bond-breaking step HCHO* → HCO* + H* on fluorine-precovered rhodium (111), 11.9 F nm⁻², simulation cell of 1.01 nm² in the surface plane / harmonic transition-state theory on rev-vdW-DF2 (remark: this method missed its lab check on clean surfaces' barriers; the barrier may be too high, as the path starts above the reactants' lowest state; any barrier to entering the layer is left out; only an estimate, as no saddle converged) / log10(reaction probability per collision from the gas) at 300 °C, site blocking by the layer ignored -4.6
the reaction AlH3(N(CH3)3)* → AlH3* + N(CH3)3* on Mo(110) precovered with 10.7 O per nm², 1.12 nm² cell / harmonic transition-state theory on optB88-vdW//rev-vdW-DF2 (remark: the same calculation in rev-vdW-DF2 missed its lab check on clean surfaces' barriers; the layer has a lower arrangement that the search missed; the layer rearranges into a higher form than its reference, and a lower one may exist; only an estimate, as no saddle converged; may be too fast, as any rise to the separated fragments isn't counted; further bonds break past the saddle) / log10(reaction probability per collision from the gas) at 300 °C, site blocking by the layer ignored 0.0
dissociation of adsorbed H2O into adsorbed OH and H on PF3-precovered Ru(0001) (2.9 PF3 per nm²), simulation cell of 1.02 nm² in the surface plane / harmonic transition-state theory on r2SCAN+rVV10//rev-vdW-DF2 (remark: the same calculation in rev-vdW-DF2 missed its lab check on clean surfaces' barriers; any barrier to entering the layer is left out) / log10(reaction probability per collision from the gas) at 300 °C, site blocking by the layer ignored -2.5
H2O2(ads) → 2 OH(ads) on Ir(111) with 9.7 preadsorbed O atoms per nm², simulation cell of 1.03 nm² in the surface plane / harmonic transition-state theory on RPBE//rev-vdW-DF2 (remark: a structure isn't fully relaxed; the layer rearranges into a higher form than its reference, and a lower one may exist; the search may have missed a lower arrangement of the layer; any barrier to entering the layer is left out) / log10(reaction probability per collision from the gas) at 300 °C, site blocking by the layer ignored -8.7